| compound | system | theory | result |
|---|---|---|---|
| gas-phase abstraction Al(CH₃CH(CH₃)O)(CH₃)₂ + F → Al(CH₃C(CH₃)O)(CH₃)₂ + HF | - | ωB97X-D3(BJ) | C–H bond distance (reacting bond, first reactant) 1.11 Å; Mayer bond order in reactant 1 of the C–H bond involved in the reaction 0.92; Hirshfeld partial charge on the Al atom of the first reactant 0.61 e; Hirshfeld charge q(C) at the first reactant's reaction site 0.03 e |
| product complex of the gas-phase abstraction Si(CH3)3(N(CH3)2) + F → Si(CH3)3(N(CH2)(CH3)) + HF | S = 1/2 | ωB97X-D3(BJ) | carbon–hydrogen distance for the bond that the reaction cleaves 1.81 Å; C-H MBO (bond broken on reaction) 0.22; distance between the F and H atoms that become bonded in the reaction 0.97 Å; MBO(F–H) for the bond formed during the reaction 0.84 |
| the transition state of the gas-phase oxidative addition IrCl3 + CH4 → IrH(CH3)Cl3 | triplet path | ωB97X-D3(BJ) | C-H distance (breaking bond) 1.69 Å; bond order (Mayer) of the C–H bond undergoing cleavage 0.23; interatomic distance R(Ir-C) of the incipient bond 2.12 Å; Mayer bond order of the developing iridium–carbon bond 0.73; interatomic distance R(Ir-H) of the incipient bond 1.55 Å; Mayer bond order of the developing iridium–hydrogen bond 0.77 |